Calculated properties

Formula	Symmetry	System	Theory	Remark	Result	observed
SrCu2O3(100)	Cmmm	t_film = 3.9 Å	DFT-r2SCAN	-	surface energy 1.04 J m⁻²	-
Mg2CdZnTe4	P1	neutral Zn monovacancy (V_Zn) (site 1 of 2), 32 atoms per supercell	DFT-PBE	doubtful	cell spin magnetic moment 0.487 μB; maximum spin magnetic moment on a single atom 0.072 μB	-
MoSSe	Imm2	two-dimensional structure, 2 monolayers	SCAN	-	harmonic average of the effective mass of holes over crystal directions 1.141 m_e	-
IrCo(11-20)	R-3m	t_film = 5.2 Å	MACE-MPA-0 (machine-learned potential)	-	surface energy 2.51 J m⁻²	-
TiVCN	R3m	neutral H interstitial defect (H_i), 28-atom supercell, referenced to the pure elements	DFT-PBE	-	defect formation energy 1.56 eV	-
SrMg2Bi2	P-3m1	(11-20) surface, 9.7 Å film	HSE06@PBE	-	theoretical band gap 1.17 eV	-
GeO2	-	(100) thin film, around 11 Å in thickness	DFT-PBEsol	-	electron affinity χ 6.26 eV	-
sinoite (Si2N2O)	-	-	SevenNet-0 (machine-learned potential)	-	bulk modulus B0 138 GPa	-
Ta2HfSi6(001)	C222	t_film = 13.3 Å	DFT-PBE	doubtful: it includes the strain energy of another functional's geometry	surface energy 2.40 J m⁻²	-
WSiC2	P63mc	-	DFT-PBEsol	-	ΔEf 0.32 eV atom⁻¹	-
CsCl-type LiAg	Pm-3m	(110) surface, 13.2 Å film	DFT-PBE	-	vacuum work function 3.41 eV	-
ordered Ga0.5Al0.5N	P3m1	-	HSE06@PBE	-	theoretical band gap 3.87 eV	-
B1 BaTe(110)	-	t_film = 9.8 Å	DFT-PBE	-	valence band maximum below the vacuum level 3.79 eV	BaTe (cubic, Fm-3m): ionisation energy = 4.8 eV (298 K, photoelectric threshold)
ordered Cd0.5Zn0.5Se(11-20)	R3m	t_film = 6.2 Å	DFT-r2SCAN	-	surface energy 0.38 J m⁻²	-
hexagonal WSi2	P6222	neutral W vacancy, 27-atom cell, W-rich	MACE-MPA-0+D3(BJ) (machine-learned potential)	-	defect formation energy 2.84 eV	-
chalcopyrite MgSnP2	-	neutral P monovacancy (V_P), 32 atoms per supercell	DFT-PBE	-	cell spin magnetic moment 0.925 μB; maximum spin magnetic moment on a single atom 0.115 μB	-
GeSiO4	Cmmm	(010) surface, 12.3 Å film	DFT-PBEsol	-	valence band maximum below the vacuum level 7.82 eV	-
α-Sr2VO4(001)	-	t_film = 6.3 Å	DFT-HSE06	doubtful: this k-mesh is coarse for a metal	vacuum work function 2.22 eV	-
SnO2	P3221	(0001) surface, 8.4 Å film	DFT-r2SCAN	-	valence band maximum below the vacuum level 7.71 eV	SnO2 (P42/mnm): ionisation energy = 8.6 eV
MgV2O6	C2/m	neutral Mg-on-V antisite, 27-atom cell	DFT-PBEsol	-	cell spin magnetic moment 0.999 μB; maximum spin magnetic moment on a single atom 0.399 μB	-
Bi2InSb3Te9	Cm	-	PBE+D3(BJ)	-	atomic volume 31.9 Å³/atom	-
ordered W0.5Mo0.5N(110)	Pmm2	t_film = 9.1 Å	RPBE	doubtful: it includes the strain energy of another functional's geometry	surface energy 1.36 J m⁻²	-
TaVN2(11-20)	P-6m2	t_film = 5.7 Å	DFT-PBE	-	surface energy 2.85 J m⁻²	-
MnP-type PdSn(001)	-	t_film = 12.6 Å	DFT-r2SCAN	-	surface energy 1.08 J m⁻²	-